Calculations on N at an interstitial site (N<sub>i</sub>) in β-gallium(III) oxide (charge 0, spin 1/2, about C1 symmetry, nucleus: Ga with 6 O at 1.90 to 2.07 Å, 2.72 Å from the atom with the most spin) with HSE yield a C<sub>Q</sub>(⁶⁹Ga) of -13.2 MHz, an asymmetry parameter of the electric-field-gradient (EFG) tensor of 0.18, a local spin population from Voronoi analysis of 0.012 electrons, a PAW-sphere s spin population of the atom of 0.007 electrons, an atomic p spin population ρ<sub>p</sub> (PAW sphere) of 0.008 electrons and a d contribution to the site's PAW-sphere spin magnetisation of 0.004 electrons.
With PBEsol on HSE06 geometries, we obtain for B on Ga's site next to a vacancy of Ga in wurtzite GaN (P63mc) (charge 0, spin 3/2, about C1 symmetry, nucleus: Ga with 4 N at 1.92 to 2.00 Å, 2.0 Å from the atom with the most spin) a C<sub>Q</sub>(⁶⁹Ga) of 12.2 MHz and a local spin population from Voronoi analysis of -0.001 electrons.